rhombohedral Li6UO6 (space group R-3m), (10-11) facet, film thickness 15.5 Å | hybrid DFT (HSE06) | ionisation energy 5.72 eV
Fr2PtI6, (111) film, thickness ≈ 13 Å, indices referred to the ordered cell | hybrid DFT (HSE06) | ionisation energy 6.00 eV
orthorhombic La2SnO5 (space group Pbam), (010) facet, film thickness 9.7 Å | DFT (r2SCAN) | ionisation energy 4.47 eV
monoclinic K2SnBr4 (space group C2/m), (100) facet, film thickness 18.6 Å | optB88-vdW | ionisation energy 5.17 eV
K3InBr4 (space group I4/mmm), (100) surface, 9.8 Å film | DFT-PBEsol | ionisation energy 4.52 eV
monoclinic Cs2TiF4Cl2 (space group C2/m), (010) facet, film thickness 13.7 Å | DFT (LDA) | ionisation energy 7.31 eV
Cd4ZnS5, (010) film, parent-cubic {110} orientation, thickness of about 10 Å, with replacement of the outermost sulfur by tellurium | DFT (LDA) | ionisation energy 4.97 eV
tetragonal MgZn2Se3 (space group I-4m2), (100) facet, film thickness 8.1 Å | HSE03 | ionisation energy 6.43 eV
BaPdCl4 (space group Pbcn), (010) surface, 18.6 Å film | HISS | ionisation energy 7.60 eV
GaAl2As3 (space group Pmn21), (100) surface, 6.0 Å film | HISS | ionisation energy 5.97 eV
CaTlI3 (space group P21/m), sheet, 1 layer | HISS+SOC | ionisation energy 6.56 eV
Mn2HfWO8 (space group Cmmm), (010) surface, 10.5 Å film | DFT-PBEsol (remark: not the ground state) | ionisation energy 5.67 eV